Simulation summary

DFT (LDA) gives sodium niobate (#33) (+3% isotropic strain within the (001) plane) (remark: doubtful) a strain energy per atom of 11.78 meV/atom and a mean in-plane normal stress in the tension-positive convention of 5.326 GPa.